Simulation summary

1. Ge8S3Te5 (space group Cm): r²SCAN0 calculated widest gap near the Fermi level 1.687 eV, calculated gap between filled and empty levels 1.687 eV
2. hexagonal GaInO3 (space group P63/mmc): B3LYP calculated widest gap near the Fermi level 3.398 eV, calculated gap between filled and empty levels 3.398 eV [expt.: GaInO3 (β-Ga2O3 type, C2/m): band gap = 3.3 eV (approximate)]
3. Br2CdI2Pb (space group C2/m), neutral Br-on-I antisite defect (BrI), 36 atoms per supercell: B3PW91 calculated widest gap near the Fermi level 3.778 eV, calculated gap between filled and empty levels 3.778 eV
4. Na2FeBr4 (space group Cmmm), Cl substituting for Br (5-fold site), 6.25% Cl: DFT-HSE06 calculated widest gap near the Fermi level 3.903 eV, calculated gap between filled and empty levels 3.903 eV, net spin moment of the cell 16 μB, largest spin moment on one atom 3.710 μB
5. Cd2HgMg3Te6 (space group P3m1), neutral Cd-on-Mg antisite defect (CdMg) (site 3 of 3), 48 atoms per supercell: RS-DDH calculated widest gap near the Fermi level 1.432 eV, calculated gap between filled and empty levels 1.432 eV
6. Ga3InS2Se2 (space group P-3m1): r²SCAN+rVV10 calculated widest gap near the Fermi level 1.433 eV, calculated gap between filled and empty levels 1.433 eV
7. B2GaP3 (space group Cm), neutral P vacancy defect (VP) (site 1 of 6), 24 atoms per supercell: PBEsol0 (remark: doubtful: the cell, or its vacuum, may be too small for this result) calculated widest gap near the Fermi level 1.282 eV, calculated gap between filled and empty levels 1.282 eV
8. O7P2Zr (space group Pnnm), Si substituting for P (SiP), 1 of 8 replaced: DFT-HSE06 calculated widest gap near the Fermi level 4.625 eV, calculated gap between filled and empty levels 1.482 eV, net spin moment of the cell 1 μB, largest spin moment on one atom 0.391 μB
9. BC8 Si, Pb substitutional (PbSi), 1 of 64 replaced: r²SCANh (remark: doubtful) calculated widest gap near the Fermi level 0.312 eV, calculated gap between filled and empty levels 0.312 eV [expt.: undoped Si (BC8, Ia-3): band gap = 0.03 eV (direct)]
10. RbAg2FeV2O8 (space group P-3), neutral Rb-on-Ag antisite, 42-atom cell: DFT-HSE06 (remark: not the ground state) calculated widest gap near the Fermi level 3.204 eV, calculated gap between filled and empty levels 3.204 eV, net spin moment of the cell 15 μB, largest spin moment on one atom 4.168 μB
11. β-As2Te3 (space group R-3m), Y substituting for Te (YTe) (3-fold site), 1 of 21 replaced: HSE06+D3(BJ) calculated widest gap near the Fermi level 0.653 eV, calculated gap between filled and empty levels 0.000 eV [expt.: undoped As2Te3 (amorphous): optical gap = 0.87 eV]
12. delafossite AgInO2, Y substituting for Ag (YAg), 1 of 16 replaced: DFT-HSE06 calculated widest gap near the Fermi level 1.245 eV, calculated gap between filled and empty levels 0.000 eV [expt.: undoped AgInO2 (α, delafossite, R-3m): band gap = 1.92 eV]
13. Ge2HfO9Sr3 (space group P-3m1), Bi substituting for Ge (BiGe), 1 of 6 replaced: DFT-r2SCAN calculated widest gap near the Fermi level 2.278 eV, calculated gap between filled and empty levels 0.000 eV
14. alpha-CdCs2I4, neutral I vacancy defect (VI) (4-fold site), 28 atoms per supercell: DFT-HSE06 calculated widest gap near the Fermi level 1.765 eV, calculated gap between filled and empty levels 1.298 eV, net spin moment of the cell 1 μB, largest spin moment on one atom 0.233 μB
15. BGaNP, neutral Ga-on-B antisite defect (GaB) in a sheet, 32 atoms per supercell: HISS calculated widest gap near the Fermi level 2.543 eV, calculated gap between filled and empty levels 2.543 eV
16. GeHf2O8Sn (space group P2/m), neutral Ge-on-Hf antisite defect (GeHf), 24 atoms per supercell: DD-RSH-CAM+SOC calculated widest gap near the Fermi level 4.782 eV, calculated gap between filled and empty levels 4.782 eV